crystal	space group	method	result
ordered Mo0.5W1.5Ta	P4/mmm	r2SCAN	D(E) averaged from about 0.2 eV below to about 0.2 eV above E_F 0.417 states/eV per atom; Drude plasma energy ħω_p averaged over directions 6.972 eV; free-carrier plasma energy in the ab plane 7.203 eV; Drude plasma frequency for light polarized along c 6.485 eV; directionally averaged resistivity–mean free path product 9.143 10⁻¹⁶ Ω m²; resistivity–mean free path product in the basal plane 8.575 10⁻¹⁶ Ω m²
YNb2B6 (yttrium niobium boride)	P6/mmm	PBEsol+DMFT	largest paramagnetic-state d-shell local moment at long times 0.011 μB; maximum instantaneous local moment of a d shell 1.677 μB; quasiparticle mass renormalization 1.059